DFT results

r²SCAN+rVV10//rev-vdW-DF2 run on dissociation of adsorbed CH₃CH₂CH₂CH₂ to adsorbed CH₃CH₂CH₂CH and H on Sc/Si-terminated ScSi(010) (unit cell with c < a < b) (remark: not checked against measurements) finished: energy of reaction with all species adsorbed separately = 0.77 eV
optB88-vdW//rev-vdW-DF2 run on the reaction N2H4* → NH2NH* + H* on Rh(111) precovered with 11.9 F per nm², 1.01 nm² cell (remark: not checked against measurements) finished: energy of reaction with all species adsorbed separately = 1.24 eV
rev-vdW-DF2 run on the reaction Al(Me-amd)(CH3)* → Al(Me-amd)* + CH3* on Al/Cu-terminated θ-CuAl2(101), Me-amd: N,N'-dimethylacetamidinate (remark: this method puts whole depositions too far uphill) finished: energy of reaction with all species adsorbed separately = 0.19 eV
ωB97M-V//r²SCAN+rVV10 run on fluorinated α-Al₂O₃(0001), θ(F) = 15.3 nm⁻², ligand transfer F* + SiCl4 → Cl* + SiFCl3, which hands Cl to a top Al atom (originally bonded to 3 O and 3 F; already with 2 Cl in place of as many F), 1.37 nm² supercell (remark: not checked against measurements; a surface atom is also pulled from its site; the product has a lower form) finished: overall reaction energy, separated reactants to separated products = 2.08 eV, E_des of the gaseous product = 0.86 eV
RPBE//rev-vdW-DF2 run on reaction Co(tmeda)Cl2* → Co(CH3N(CH2)CH2CH2N(CH3)CH3)Cl2* + H* on Co/Si-terminated CoSi2(110), tmeda: tetramethylethylenediamine (remark: this method puts whole depositions too far uphill) finished: energy of reaction with all species adsorbed separately = -0.23 eV
optB88-vdW//rev-vdW-DF2 run on reaction MoO2Cl2* + Si* → MoO2Cl* + SiCl* on Si-terminated Mo3Si(110) precovered with 11.8 O per nm², supercell area of 1.35 nm² (remark: this method puts whole depositions too far uphill; the surface itself rearranges; the layer rearranges into a higher form than its reference, and a lower one may exist; it may split as it lands; an adsorbed state may be short-lived; the layer has a lower arrangement that the search missed) finished: energy of reaction with all species adsorbed separately = -0.87 eV
RPBE//rev-vdW-DF2 run on HCOOH* dissociation to HCOO* + H* on PF₃/Ru(0001) with 2.9 PF₃ species/nm², supercell area of 1.02 nm² (remark: not checked against measurements) finished: energy of reaction with all species adsorbed separately = -0.75 eV
RPBE//r²SCAN+rVV10 run on slab of Ge(111) whose top-layer atoms are each capped with one Br, etch step (*Ge)2GeBr2 → the surface without it + GeBr2(g) (GeBr2 leaving; once the site has reacted with 1 HBr), cell area 1.25 nm² (remark: r2SCAN+rVV10 missed its lab check on desorption; includes the relief of any strain from the step before; includes the strain of a crowded layer) finished: reaction energy ΔE with the products at infinite separation = -2.03 eV, desorption energy of the gas-phase product = -0.24 eV
RPBE//rev-vdW-DF2 run on reaction Ir(EtCp)(chd)* + O* → Ir(EtCp)* + cyclo[CH(O)CHCH2CH2CHCH]* on Ir(100), chd: 1,3-cyclohexadiene (remark: this method puts whole depositions too far uphill; an adsorbed state has a lower form, perhaps behind a barrier) finished: energy of reaction with all species adsorbed separately = -2.95 eV
rev-vdW-DF2//r²SCAN+rVV10 run on hydroxylated monoclinic HfO2(-111), with 2.3 terminal OH and 2.3 bridging OH per nm², reaction O-H* + O-ZrCl3* → (O)2ZrCl2* + HCl (later ligand exchange; following O-H* + ZrCl4 → O-ZrCl3* + HCl; the grafted Zr is bonded to two O and one OH of the surface), 1.31 nm² cell (remark: not checked against measurements) finished: reaction energy ΔE with the products at infinite separation = 1.89 eV, reaction energy, separated-product limit, at the best site found = 1.75 eV, reaction energy excluding product desorption = 1.33 eV, gaseous product desorption energy = 0.56 eV
r²SCAN+rVV10//rev-vdW-DF2 run on SiI₂CH₃(ads) → CH₃(ads) + SiI₂(ads) on C54-TiSi₂(131), Si/Ti-terminated, Miller indices referred to axes a < b < c (remark: not checked against measurements) finished: energy of reaction with all species adsorbed separately = 0.69 eV
optB88-vdW//rev-vdW-DF2 run on the reaction Ni(CH3CH(CH2)CH3)(tmeda)Cl* → Ni(tmeda)Cl* + CH3CH(CH2)CH3* on Al-terminated NiAl(100), tmeda: tetramethylethylenediamine (remark: this method puts whole depositions too far uphill) finished: energy of reaction with all species adsorbed separately = -3.19 eV
optB88-vdW//rev-vdW-DF2 run on Br transfer from adsorbed SiBrI₃ to the Mo/Si-terminated tetragonal MoSi₂(110) surface to give SiI₃* and Br* (remark: not checked against measurements) finished: energy of reaction with all species adsorbed separately = -0.64 eV
RPBE//r²SCAN+rVV10 run on fluorinated (101̄0)-oriented wurtzite ZnO, fluorine areal density 11.9×10¹⁴ cm⁻², ligand transfer F* + ZrCl4 → Cl* + ZrFCl3, which hands Cl to a top Zn atom (originally bonded to 4 F and 1 O), 1.34 nm² supercell (remark: not checked against measurements; the surface is metastable, as it has a lower form) finished: overall reaction energy, separated reactants to separated products = -0.62 eV, energy change from the separated reactants to the products as adsorbed, desorption not included = 0.06 eV, E_des of the gaseous product = -0.68 eV
rev-vdW-DF2//r²SCAN+rVV10 run on (101) face of α-cristobalite (SiO₂) bearing 4.9 single silanols (≡Si–OH) per square nanometre, reaction La-O-H* + SiH(NMe2)3 → La-O-SiH(NMe2)2* + HNMe2 (next cycle's ligand exchange; following O-H* + LaCp3 → O-La(C5H5)2* + CpH and then O-La(C5H5)2* + H2O → O-La(C5H5)(OH)* + CpH and then O-La(C5H5)(OH)* + H2O → O-La(OH)2* + CpH; the grafted La is bonded to two O and two OH of the surface), cell area 1.63 nm² (remark: not checked against measurements; the by-product is still bonded; the reference surface relaxed to a lower form; the starting fragment isn't quite the equation's) finished: net energy change for adsorption plus surface reaction, starting from separated reactants and excluding product desorption = -1.47 eV, gaseous product desorption energy = 0.59 eV
rev-vdW-DF2 run on Co(N,N,N',N'-tetramethylethylenediamine)Cl₂* + Si* → Co(N,N,N',N'-tetramethylethylenediamine)Cl* + SiCl* on Co(0001), tmeda: tetramethylethylenediamine (remark: this method puts whole depositions too far uphill; a bond is so stretched that an adsorbate may be little more than its pieces; a pose with a barely broken bond is lower) finished: energy of reaction with all species adsorbed separately = 0.04 eV